Computed values

compound & space group & functional & min. optical phonon freq. at Γ (imag. as negative) [cm-1] \\
\hline
monoclinic Cd$_{2}$Zn$_{2}$SeTe$_{3}$ & Cm, no. 8 & PBEsol & 31.15 \\